Calculated properties

formula & case & method & remark & Ir 4f7/2 binding energy (referenced to the Fermi level, calibrated to one measured line) [eV] & EB(Ir 4f7/2) − EB(substrate Ir 4f7/2) [eV] \\
\hline
uncovered (111) face of iridium & surface Ir atom (bonded to 9 Ir, and to Al of the adsorbate; level with the adsorbate-free surface's top heavy atom) beside intact adsorbed AlEt3, coverage = 0.98/nm2 & PBEsol ΔSCF on r²SCAN+rVV10 geometries & its lab check passed, but had no case like this; partly dissociated, with a bond stretched by over 18% & 60.29 & -0.51 \\